Calculated properties

PBEsol ΔSCF on r2SCAN+rVV10 geometries run on Rh(111) (clean surface), surface Rh atom (bonded to 9 Rh, and to Cl of the adsorbate; level with the adsorbate-free surface's top heavy atom; one of 5 alike) beside reacted SiCl4 (split into Cl3Si (on Rh) and Cl (on Rh)), 1.01 nm⁻² coverage (remark: its lab check passed, but had no case like this; other products may be lower) finished: Rh 3d5/2 core-level binding energy relative to E_F (calibrated against one experimental peak) = 306.87 eV, E_B(Rh 3d5/2) − E_B(substrate Rh 3d5/2) = -0.35 eV